Simulation summary

4-atom Au nanocluster on W(110) with O occupying threefold hollows in a (2×1) superstructure at 50% of a monolayer, not reacted with the substrate | DFT-PBEsol (remark: the same calculation in r2SCAN+rVV10 missed its lab check; a larger cell may hold a lower, longer shape; the flat form isn't level) | E_upright/heaped − E_flat -1.48 eV
Zn_3 on clean distorted-cubic TaN(100), not reacted with the substrate | RPBE (remark: the same calculation in r2SCAN+rVV10 missed its lab check; a soft, vacancy-free slab, unlike the real crystal) | E_upright/heaped − E_flat 0.28 eV
adsorbed Sn5 cluster on an α-cristobalite SiO2(101) slab with areal densities of 2.4 nm⁻² for OSi(CH3)3 and 2.4 nm⁻² for OH, not reacted with the substrate | rev-vdW-DF2 (remark: the same calculation in r2SCAN+rVV10 missed its lab check; may include a change of the surface itself; the flat form isn't level) | E_upright/heaped − E_flat -0.58 eV
Sb_2 on hydroxylated monoclinic HfO2(-111) (2.3 terminal, 2.3 bridging OH per nm²), not reacted with the substrate | rev-vdW-DF2 (remark: the same calculation in r2SCAN+rVV10 missed its lab check) | E_upright/heaped − E_flat 0.44 eV
Ti5 cluster adsorbed on clean RuAl(110), not reacted with the substrate | DFT-PBEsol (remark: the same calculation in r2SCAN+rVV10 missed its lab check) | E_upright/heaped − E_flat 2.96 eV
Zn5 cluster adsorbed on clean GaAs(110), not reacted with the substrate | r2SCAN+rVV10 (remark: this method missed its lab check; the flat form isn't level) | E_upright/heaped − E_flat 0.13 eV
a 3-atom Sn cluster on 4H-SiC(0001), with one H on each top Si atom, unreacted with the surface | DFT-PBEsol (remark: the same calculation in r2SCAN+rVV10 missed its lab check) | E_upright/heaped − E_flat -0.04 eV
Mn2/Ag(111), not reacted with the substrate | r2SCAN+rVV10 (remark: this method missed its lab check; its magnetic state differs between methods) | E_upright/heaped − E_flat 1.42 eV
cluster of 5 Co atoms on adsorbate-free Si(100) in the p(2×2) buckled-dimer reconstruction, not reacted with the substrate | r2SCAN+rVV10 (remark: this method missed its lab check; an atom lies within the surface; rests on an intact structure that is metastable against reacting with the surface; the flat form isn't level) | E_upright/heaped − E_flat -0.71 eV
Sb3 cluster adsorbed on clean ZrN(100), not reacted with the substrate | DFT-PBEsol (remark: the same calculation in r2SCAN+rVV10 missed its lab check; the program warned about an electronic state) | E_upright/heaped − E_flat 1.16 eV
a 3-atom Ag cluster on β-Si3N4(10-10) with 4.5 NH2 and 4.5 NH per nm², unreacted with the surface | rev-vdW-DF2 (remark: the same calculation in r2SCAN+rVV10 missed its lab check; may include a change of the surface itself) | E_upright/heaped − E_flat 0.56 eV
Co4 adsorbed on clean wurtzite ZnO(10-10), not reacted with the substrate | DFT-PBEsol (remark: the same calculation in r2SCAN+rVV10 missed its lab check; rests on an intact structure that is metastable against reacting with the surface; the flat form isn't level) | E_upright/heaped − E_flat 0.10 eV
Pt6/Rh(111), not reacted with the substrate | r2SCAN+rVV10 (remark: this method missed its lab check; a larger cell may hold a lower, longer shape; the program warned about an electronic state; the slab's magnetism may be an artefact) | E_upright/heaped − E_flat 1.25 eV
4-atom In nucleus on a substrate-free MoS2 monolayer with one S vacancy for every 16 top S sites, not reacted with the substrate | DFT-PBEsol (remark: the same calculation in r2SCAN+rVV10 missed its lab check; the flat form isn't level) | E_upright/heaped − E_flat 0.21 eV
a 5-atom Re cluster on bare AlN(10-10), unreacted with the surface | rev-vdW-DF2 (remark: the same calculation in r2SCAN+rVV10 missed its lab check; a larger cell may hold a lower, longer shape) | E_upright/heaped − E_flat 0.14 eV
supported Ir_4 cluster on bare m-ZrO2(-111), not reacted with the substrate | DFT-PBEsol (remark: the same calculation in r2SCAN+rVV10 missed its lab check) | E_upright/heaped − E_flat -0.64 eV